Simulation summary

Calculations on C4 Hf1 N1 Nb4 (I4/mmm) with r2SCAN meta-GGA yield a magnetic moment of 0.00 μB/atom. When Si1 Te1 (amorphous) is measured, the optical gap is 1.24 eV (mobility edge to mobility edge transition, pump-probe reflectivity). Calculations on Si1 Te1 (Cmc2$_{1}$) with DD-RSH-CAM with spin-orbit coupling yield a calculated band gap of 0.90 eV.